formula & symmetry & theory & result \\
\hline
Co3Ni & R-3m & r2SCAN & C11 408 GPa; C12 144 GPa; C13 112 GPa; C33 424 GPa; C44 76.7 GPa; C14 40.0 GPa \\
TlV₂TeO₈ & C2/m, monoclinic & r2SCAN & N(EF) including spin-orbit coupling 0.19 per eV per atom \\
CsLuS₂ & R-3m, rhombohedral & r2SCAN+rVV10 & bulk modulus B0 50 GPa \\
Sr2AlSi3 & Imm2 & r2SCAN & position of the reflectivity dip 420 nm; dip reflectance 36 % \\